First-principles data

Hg displaced from its lattice site in AlAs at +2.5% strain; VASP (LDA); critical electron energy for knock-on displacement: 465 keV; Frenkel pair formation energy: 4.20 eV; barrier for return to the original site: 0.0591 eV; ΔV_rel of the defect pair: -2.57 Å^3
Tl displaced from its lattice site in GaAs at +1.5% strain; PBEsol Born-Oppenheimer dynamics with relativistic knock-on kinematics; critical electron energy for knock-on displacement: 475 keV
Hg displaced from its lattice site in InAs at −2% strain; PBEsol Born-Oppenheimer dynamics with relativistic knock-on kinematics; critical electron energy for knock-on displacement: 327 keV
Cd displaced from its lattice site in InP at +1.5% strain; VASP (LDA); critical electron energy for knock-on displacement: 274 keV; Frenkel pair formation energy: 3.52 eV; barrier for return to the original site: 0.364 eV; ΔV_rel of the defect pair: -6.68 Å^3